First-principles data

When a freestanding Hf0.5Zr0.5O2 membrane with (010) faces and 6 cation layers, derived from the polar oIII polymorph (Pca2_1) (c as the polar axis, Hf layers alternating with Zr layers, each surface carrying 3 adsorbed H2O per 27 Å²) is calculated with r²SCAN+rVV10 (remark: not checked against measurements), the layer-averaged cation Bader charge (cation layer 1 from the surface, mean of top and bottom) is 2.68 e, the layer-averaged cation Bader charge (cation layer 2 from the surface, mean of top and bottom) is 2.67 e and the layer-averaged cation Bader charge (cation layer 3 from the surface, mean of top and bottom) is 2.67 e. We ran r²SCAN+rVV10 on a free-standing (001) film of 4 cation layers cut from polar orthorhombic (Pca21) ZrO2 (polar axis c, bare, faces named by its polarization as cut) (remark: not checked against measurements; the film left that phase as it relaxed, and what it became depends on the search) and found that its average Bader charge on the cations of cation plane 1, counting from the surface with positive polarization charge is 2.60 e, its average Bader charge on the cations of cation plane 2, counting from the surface with positive polarization charge is 2.66 e, its average Bader charge on the cations of cation plane 3, counting from the surface with positive polarization charge is 2.66 e and its average Bader charge on the cations of cation plane 4, counting from the surface with positive polarization charge is 2.60 e. When a free-standing (110) film of 4 cation layers cut from rutile (P42/mnm) GeO2 (2×1 cell, with 2 × (O replaced by 2 F) on each face per 36 Å² cell) is calculated with r²SCAN+rVV10 (remark: not checked against measurements), the layer-averaged cation Bader charge (cation layer 1 from the surface, mean of top and bottom) is 2.62 e and the layer-averaged cation Bader charge (cation layer 2 from the surface, mean of top and bottom) is 2.59 e. When an unsupported 8-cation-layer HfO2 (112) slab cleaved from the tetragonal P42/nmc phase (reference cell for hkl: 3.6 × 3.6 × 5.2 Å, adsorbate loading per face: 1 HF per 36 Å²) is calculated with r²SCAN+rVV10 (remark: not checked against measurements; it may have no barrier to the lower form; only metastable), the layer-averaged cation Bader charge (cation layer 1 from the surface, mean of top and bottom) is 2.64 e, the layer-averaged cation Bader charge (cation layer 2 from the surface, mean of top and bottom) is 2.64 e, the layer-averaged cation Bader charge (cation layer 3 from the surface, mean of top and bottom) is 2.68 e and the layer-averaged cation Bader charge (cation layer 4 from the surface, mean of top and bottom) is 2.67 e. When a free-standing fluorite-type CeO2 (Fm-3m) nanosheet with (110) faces and 3 cation layers (unpassivated) is calculated with r²SCAN+rVV10 (remark: not checked against measurements), the layer-averaged cation Bader charge (cation layer 1 from the surface, mean of top and bottom) is 2.31 e and the layer-averaged cation Bader charge (cation layer 2 from the surface, mean of top and bottom) is 2.38 e. We ran r²SCAN+rVV10 on an unsupported (001) thin film of β-phase (C2/m) Ga2O3 with a thickness of 6 cation layers (indices based on a 12.2 × 3.0 × 5.8 Å unit cell, -2% in-plane biaxial strain, no adsorbates) (remark: not checked against measurements) and found that its layer-averaged cation Bader charge (cation layer 1 from the surface, mean of top and bottom) is 1.89 e, its layer-averaged cation Bader charge (cation layer 2 from the surface, mean of top and bottom) is 1.95 e and its layer-averaged cation Bader charge (cation layer 3 from the surface, mean of top and bottom) is 1.96 e. When an unsupported (110) nanosheet of 16 cation layers taken from cubic rock-salt MgO (Fm-3m) (unpassivated) is calculated with r²SCAN+rVV10 (remark: not checked against measurements), the layer-averaged cation Bader charge (cation layer 1 from the surface, mean of top and bottom) is 1.65 e, the layer-averaged cation Bader charge (cation layer 2 from the surface, mean of top and bottom) is 1.66 e, the layer-averaged cation Bader charge (cation layer 3 from the surface, mean of top and bottom) is 1.67 e, the layer-averaged cation Bader charge (cation layer 4 from the surface, mean of top and bottom) is 1.67 e, the layer-averaged cation Bader charge (cation layer 5 from the surface, mean of top and bottom) is 1.67 e and the layer-averaged cation Bader charge (cation layer 6 from the surface, mean of top and bottom) is 1.67 e. We ran r²SCAN+rVV10 on an isolated GaN(0001) slab of 6 cation planes built from the P6_3mc wurtzite phase (adsorption of NH2⁻ at the positive polar face and H⁺ at the opposite face, each at an areal density of 3 per 35 Å², 2×2 cell) (remark: not checked against measurements) and found that its average Bader charge on the cations of cation plane 1, counting from the surface with positive polarization charge is 1.62 e, its average Bader charge on the cations of cation plane 2, counting from the surface with positive polarization charge is 1.62 e, its average Bader charge on the cations of cation plane 3, counting from the surface with positive polarization charge is 1.62 e, its average Bader charge on the cations of cation plane 4, counting from the surface with positive polarization charge is 1.62 e, its average Bader charge on the cations of cation plane 5, counting from the surface with positive polarization charge is 1.62 e and its average Bader charge on the cations of cation plane 6, counting from the surface with positive polarization charge is 1.63 e.